r2SCAN with HSE06 band edges gives interstitial Mg in InAl3P4 (space group P-43m) (an ordered alloy) (remark: a lower state may be missing; the guest may have taken a host atom's site; such peaks were too low in GaN) an E_em (radiative h⁺ capture, initial charge 0) of 1.02 eV. r2SCAN+rVV10 with HSE06 band edges predicts that interstitial Cu in Mg3CdTe4 (space group P-43m) (an ordered alloy) (remark: a lower state may be missing; such peaks were too low in GaN) has an E_em (radiative h⁺ capture, initial charge -1) of 1.82 eV. r2SCAN+rVV10 with HSE06 band edges predicts that the Ti_Zn defect in MgSe2Zn (space group P-4m2) (ordered phase of the alloy) (remark: such peaks were too low in GaN; this method missed its lab check on levels) has an E_em (radiative h⁺ capture, initial charge 0) of 1.45 eV. r2SCAN with HSE06 band edges predicts that interstitial N in MgZnO2 (space group Pmc21) (an ordered alloy) (remark: a lower state may be missing; such peaks were too low in GaN) has an E_em (radiative h⁺ capture, initial charge 0) of 1.40 eV. r2SCAN+rVV10 with HSE06 band edges gives the Ca_Mo defect in 2H-MoSe2 (remark: such peaks were too low in GaN) an E_em (radiative h⁺ capture, initial charge -2) of 0.85 eV. r2SCAN with HSE06 band edges gives the Pt_Al defect in Al3N4Y (space group Cm) (ordered-alloy cell, site 2a, N coordination number 4, mean interatomic distance to these N atoms 1.95 Å) (remark: such peaks were too low in GaN) an E_em (radiative h⁺ capture, initial charge -1) of 1.37 eV. r2SCAN with HSE06 band edges gives the Mo_i defect in rhombohedral perovskite AlLaO3 (remark: a lower state may be missing; the guest may have taken a host atom's site; an unsure finite-size correction; such peaks were too low in GaN) a PL band maximum ħω_max for radiative capture of a CBM electron in charge state +4 of 1.29 eV. r2SCAN with HSE06 band edges predicts that the Mo_i defect in luzonite AlAs4Ga3 (space group P-43m) (ordered phase of the alloy) (remark: a lower state may be missing; such peaks were too low in GaN) has a PL band maximum ħω_max for radiative capture of a CBM electron in charge state +1 of 0.72 eV. r2SCAN with HSE06 band edges gives Cr on Zr's site in ZrSiO4 (space group I41/amd) (remark: such peaks were too low in GaN; this method missed its lab check on levels) a PL band maximum ħω_max for radiative capture of a CBM electron in charge state 0 of 3.26 eV. r2SCAN with HSE06 band edges predicts that Au on Pb's site in PbZrO3 (space group Pbam) (on the 4h site with 8 O neighbours at a mean 2.73 Å) (remark: such peaks were too low in GaN; this method missed its lab check on levels) has an E_em (radiative h⁺ capture, initial charge -3) of 1.26 eV. r2SCAN with HSE06 band edges gives the H_F defect in orthorhombic F3Y (occupying Wyckoff position 8d, a site with 3 Y and 8 F contacts averaging 2.55 Å) (remark: the carriers may be the host's own; a charge may not be stable; such peaks were too low in GaN) an E_em (radiative h⁺ capture, initial charge -1) of 7.75 eV. r2SCAN with HSE06 band edges gives Pd on Al's site in CuAu-ordered GaAlAs2 (space group P-4m2) (an ordered alloy) (remark: such peaks were too low in GaN) a PL band maximum ħω_max for radiative capture of a CBM electron in charge state 0 of 0.76 eV. r2SCAN with HSE06 band edges predicts that Cr on Zn's site in MgZn7Se8 (space group F-43m) (an ordered alloy, on the 4b site with 4 Se neighbours at a mean 2.47 Å) (remark: such peaks were too low in GaN; this method missed its lab check on levels) has a PL band maximum ħω_max for radiative capture of a CBM electron in charge state +1 of 1.39 eV.